Q: What does r2SCAN+rVV10//rev-vdW-DF2 give for MoO2Br2 adsorbed on Si-terminated Mo3Si(110) precovered with 7.4 Cl per nm² (1.35 nm² cell) (remark: the same calculation in rev-vdW-DF2 missed its lab check on clean surfaces; the layer rearranges into a higher form than its reference, and a lower one may exist; it may split as it lands; it binds differently on the clean surface)?
A: The change in adsorption energy from the clean surface (positive if weaker) is 2.13 eV.

Task: estimate the RPBE//rev-vdW-DF2 result for Ir(C2H4)2Cp adsorbed on Ir(111) precovered with 1.2 (Cp) per nm² (cell cross-section 1.61 nm^2) (remark: the same calculation in rev-vdW-DF2 missed its lab check on clean surfaces; it binds differently on the clean surface).
Answer: change in adsorption energy from the clean surface (positive if weaker) 0.09 eV

Q: What does optB88-vdW//rev-vdW-DF2 give for Rh(111) precovered with 6.4 CH₃/nm² and bearing adsorbed Rh(C₂H₄)₂(acac) (1.57 nm² cell, acac: acetylacetonate) (remark: the same calculation in rev-vdW-DF2 missed its lab check on clean surfaces; it may split as it lands; it binds differently on the clean surface)?
A: The change in adsorption energy from the clean surface (positive if weaker) is 1.18 eV.

Task: estimate the r2SCAN+rVV10//rev-vdW-DF2 result for SiHCl2 adsorbed on Si-terminated IrSi(011) (axes b < a < c) precovered with 2.5 CH2CHCH2 per nm² (cell cross-section 1.57 nm^2) (remark: the same calculation in rev-vdW-DF2 missed its lab check on clean surfaces; an adsorbed state may be short-lived).
Answer: change in adsorption energy from the clean surface (positive if weaker) 0.54 eV

Task: estimate the r2SCAN+rVV10//rev-vdW-DF2 result for MoO₂Br₂ on Mo(321) with 10.8 preadsorbed O atoms per nm² (cell cross-section 1.11 nm^2) (remark: the same calculation in rev-vdW-DF2 missed its lab check on clean surfaces; the layer rearranges into a higher form than its reference, and a lower one may exist; an adsorbed state may be short-lived; it may split as it lands).
Answer: change in adsorption energy from the clean surface (positive if weaker) 3.19 eV

Task: estimate the rev-vdW-DF2 result for Ni(dmap)2 adsorbed on Ni/Si-terminated NiSi(111) precovered with 1.3 dmap per nm² (1.54 nm² cell, dmap: 1-dimethylamino-2-propoxide) (remark: this method missed its lab check on clean surfaces; an adsorbed state may be short-lived).
Answer: change in adsorption energy from the clean surface (positive if weaker) 0.43 eV

Q: What does optB88-vdW//rev-vdW-DF2 give for AlH3(N(CH3)3) adsorbed on Al/Sc-terminated Al3Sc(111) precovered with 2.5 Me-amd per nm² (2.03 nm² cell, Me-amd: N,N'-dimethylacetamidinate) (remark: the same calculation in rev-vdW-DF2 missed its lab check on clean surfaces; the layer rearranges into a higher form than its reference, and a lower one may exist; it may split as it lands; an adsorbed state may be short-lived; the clean surface's cell may differ in width)?
A: The change in adsorption energy from the clean surface (positive if weaker) is 0.25 eV.

Q: What does optB88-vdW//rev-vdW-DF2 give for atomic H adsorbed on Ru(10-15) precovered with 1.8 dmbd per nm² (1.69 nm² cell, dmbd: 2,3-dimethylbutadiene) (remark: the same calculation in rev-vdW-DF2 missed its lab check on clean surfaces; the clean surface's cell may differ in width)?
A: The change in adsorption energy from the clean surface (positive if weaker) is 0.01 eV.

Q: What does optB88-vdW//rev-vdW-DF2 give for adsorbed SiH₃SiH₂ on the Si-terminated CoSi₂(111) slab with a preadsorbed iPr-amd coverage of 1.3 nm⁻² (1.49 nm² cell, iPr-amd: N,N'-diisopropylacetamidinate) (remark: the same calculation in rev-vdW-DF2 missed its lab check on clean surfaces; a bond is so stretched that an adsorbate may be little more than its pieces; the clean surface was searched harder than the layer; the clean surface's cell may differ in width)?
A: The change in adsorption energy from the clean surface (positive if weaker) is 0.34 eV.

Task: estimate the RPBE//rev-vdW-DF2 result for SiH3SiH2SiH2 adsorbed on Si-terminated C54-TiSi2(111) precovered with 1.7 C6H6 per nm² (1.82 nm² cell) (remark: the same calculation in rev-vdW-DF2 missed its lab check on clean surfaces; an adsorbed state may be short-lived; the clean surface's cell may differ in width).
Answer: change in adsorption energy from the clean surface (positive if weaker) 0.00 eV

Task: estimate the optB88-vdW//rev-vdW-DF2 result for adsorbed SiH₄ on Si-terminated TaSi₂(101̄2) carrying 15.7 pre-adsorbed F per nm² (cell cross-section 1.53 nm^2) (remark: the same calculation in rev-vdW-DF2 missed its lab check on clean surfaces; the surface itself rearranges; the layer rearranges into a lower form than its reference; an adsorbed state may be short-lived; it may split as it lands; the layer has a lower arrangement that the search missed; the search may have missed a lower arrangement of the layer; may include a further rebuilding of the surface; the clean surface was searched harder than the layer; it binds differently on the clean surface).
Answer: change in adsorption energy from the clean surface (positive if weaker) 0.30 eV

Task: estimate the rev-vdW-DF2 result for TiI4 adsorbed on Al-terminated Al3Ti(110) precovered with 3.6 CH3CH(CH2)CH3 per nm² (1.4 nm² cell) (remark: this method missed its lab check on clean surfaces; it may split as it lands; it binds differently on the clean surface).
Answer: change in adsorption energy from the clean surface (positive if weaker) 1.64 eV

Task: estimate the RPBE//rev-vdW-DF2 result for AlCl3 adsorbed on Al-terminated θ-CuAl2(001) precovered with 1.1 iPr-amd per nm² (1.83 nm² cell, iPr-amd: N,N'-diisopropylacetamidinate) (remark: the same calculation in rev-vdW-DF2 missed its lab check on clean surfaces; the clean surface's cell may differ in width).
Answer: change in adsorption energy from the clean surface (positive if weaker) 0.27 eV

Task: estimate the RPBE//rev-vdW-DF2 result for adsorbed SiH₃SiH₂SiH₂ on Si-terminated NbSi₂(101̄2) carrying 5.2 pre-adsorbed I per nm² (cell cross-section 1.53 nm^2) (remark: the same calculation in rev-vdW-DF2 missed its lab check on clean surfaces; the layer rearranges into a higher form than its reference, and a lower one may exist; an adsorbed state may be short-lived).
Answer: change in adsorption energy from the clean surface (positive if weaker) 0.71 eV

Q: What does r2SCAN+rVV10//rev-vdW-DF2 give for IrCl(CO)₃ on the Al-precovered (3.9 atoms nm⁻²), Al/Ir-terminated IrAl(110) surface (cell cross-section 1.02 nm^2) (remark: the same calculation in rev-vdW-DF2 missed its lab check on clean surfaces; an adsorbed state may be short-lived; it may split as it lands; the clean surface was searched harder than the layer)?
A: The change in adsorption energy from the clean surface (positive if weaker) is 0.26 eV.

Q: What does RPBE//rev-vdW-DF2 give for MoBr₄ on Si-terminated tetragonal MoSi₂(112) with 8.1 preadsorbed Cl atoms per nm² (cell cross-section 1.24 nm^2) (remark: the same calculation in rev-vdW-DF2 missed its lab check on clean surfaces; the surface itself rearranges; it may split as it lands; the layer has a lower arrangement that the search missed; may include a further rebuilding of the surface; it binds differently on the clean surface)?
A: The change in adsorption energy from the clean surface (positive if weaker) is 2.12 eV.

Task: estimate the r2SCAN+rVV10//rev-vdW-DF2 result for SiH₃CH₃/PtSi(011) (b < a < c setting, Si-terminated) with 5.1 F/nm² preadsorbed (cell cross-section 1.58 nm^2) (remark: the same calculation in rev-vdW-DF2 missed its lab check on clean surfaces; it may split as it lands; it binds differently on the clean surface).
Answer: change in adsorption energy from the clean surface (positive if weaker) -0.15 eV

Q: What does rev-vdW-DF2 give for Ni(CH₂CHCH₂)₂ on Cl-precovered (5.7 nm⁻²) Ni-terminated δ-Ni₂Si(100), b<a<c (cell cross-section 1.05 nm^2) (remark: this method missed its lab check on clean surfaces; it binds differently on the clean surface)?
A: The change in adsorption energy from the clean surface (positive if weaker) is 1.37 eV.

Task: estimate the r2SCAN+rVV10//rev-vdW-DF2 result for Al(C₂H₅)₃/NiAl(110) (Al/Ni termination, acac precoverage 1.2 × 10¹⁴ cm⁻²) (1.64 nm² cell, acac: acetylacetonate) (remark: the same calculation in rev-vdW-DF2 missed its lab check on clean surfaces; the clean surface's cell may differ in width).
Answer: change in adsorption energy from the clean surface (positive if weaker) -0.01 eV